HSE06 on r2SCAN geometries predicts that an O atom (bonded to 2 In and 2 Zn; 3.83 Å from the defect) at interstitial H (charge -1; as a hydroxyl; nearest metals Ga at 2.4 Å, Ga at 2.4 Å, Zn at 2.5 Å, In at 3.1 Å and In at 3.2 Å) in InGaZnO$_4$ (amorphous, quench rate = 3 K/ps) (remark: such values missed their lab check; a learned potential made the glass; metals trap two of the electrons, and in HSE06 such forms are almost never as stable as charge +1; includes a lasting rearrangement of the glass; the sign means little, as η is near 1) has a quadrupole coupling C_Q of ¹⁷O of -2.93 MHz.